Simulation summary

rhombohedral PtCoO₂(011̄2) deposited on cubic boron nitride (110)
functional: r2SCAN+rVV10
remark: this method failed a lab check: work of separation
work of separation: 0.95 J/m²

interstitial Cl at the SiO₂/Si₀.₅Ge₀.₅(001) interface, 1.62×10¹⁴ per cm²
functional: DFT (r2SCAN)
remark: a nearly equal site gives another shift; an idealized interface; this method failed its lab check
segregation energy (from the interior of Si0.5Ge0.5): -2.39 eV
potential step from the dopant (rise of SiO2's bands against Si0.5Ge0.5's): 0.19 eV

tetragonal gadolinium vanadate (110) deposited on cubic lead selenide (100)
functional: r2SCAN+rVV10
work of separation: 0.35 J/m²
shortest distance across: 2.59 Å
interface dipole: 0.22 eV

P63mc InN(11-20) on F-43m CuBr(110)
functional: r2SCAN+rVV10
work of separation: 0.90 J/m²
shortest distance across: 1.84 Å
interface dipole: -0.56 eV

rhombohedral Ti₈C₅(0001) deposited on cubic barium sulfide (100)
functional: r2SCAN+rVV10
remark: this method failed a lab check: work of separation
work of separation: 1.28 J/m²

AlSb/Al0.625Ga0.375Sb on Al0.625Ga0.375Sb(001)
functional: HSE06 with spin–orbit coupling
electron barrier from the first layer into the second: -0.032 eV
hole barrier from the first layer into the second: -0.169 eV
calculated first layer's gap: 1.511 eV
calculated second layer's gap: 1.310 eV

tetragonal HgCdTe₂(100) [zincblende (110)]/cubic lithium zinc phosphide (110) heterostructure
functional: r2SCAN+rVV10 with HSE06 band edges
valence offset (film less substrate): -0.13 eV
conduction offset (film less substrate): -1.55 eV

cubic aluminum arsenide (110) deposited on tetragonal praseodymium oxybromide (001)
functional: r2SCAN+rVV10
work of separation: 0.17 J/m²
shortest distance across: 3.56 Å
interface dipole: 0.08 eV